Simulation summary

a-InGaZnO₄ cooled at a rate of 3 × 10¹² K/s, O atom (bonded to 1 In and 2 Ga; 3.58 Å from the defect) at an O vacancy (charge +2; the missing O was bonded to 2 Ga and 2 Zn; nearest metals Ga at 2.1 Å, Zn at 2.2 Å, Zn at 2.3 Å, Ga at 2.3 Å and In at 3.4 Å) | r²SCAN (remark: such values missed their lab check; a learned potential made the glass) | ¹⁷O C_Q 5.22 MHz | electric field gradient asymmetry parameter 0.56